First-principles data

N12 gives ZrNiGa (No. 189) a mean density of states in a window of roughly ±0.4 eV centred on EF of 0.532 states/eV per atom. mBEEF gives the neutral H interstitial (H_i) in tetragonal GeP (32-atom supercell) a mean density of states in a window of roughly ±0.4 eV centred on EF of 0.237 states/eV per atom. AM05 predicts that Pb on the Mg site (PbMg) in MgTi2Sn (No. 123) (25% Pb doping) has a mean density of states in a window of roughly ±0.4 eV centred on EF of 0.960 states/eV per atom. r2SCAN gives Sn on the Al site (SnAl) (site 2 of 2) in Al2B3As3Sb2 (No. 5) (1 of 10 replaced) a mean density of states in a window of roughly ±0.4 eV centred on EF of 0.185 states/eV per atom. HSE03 gives a neutral Ba interstitial in Ba5Ge2Bi (I4/mcm) (32-atom cell) a mean density of states in a window of roughly ±0.4 eV centred on EF of 0.593 states/eV per atom. r2SCAN gives a neutral missing Pt atom (VPt) in YPtPdIn (No. 164) (32-atom supercell) a mean density of states in a window of roughly ±0.4 eV centred on EF of 0.515 states/eV per atom. r2SCAN gives Ag3AsSe4 (No. 215) a mean density of states in a window of roughly ±0.4 eV centred on EF of 0.384 states/eV per atom. N12 predicts that neutral vanadium on the Al site (next to 6 Al, 3 V and 3 W) in V3WAl2C2 (No. 156) (32-atom supercell) has a mean density of states in a window of roughly ±0.4 eV centred on EF of 0.616 states/eV per atom.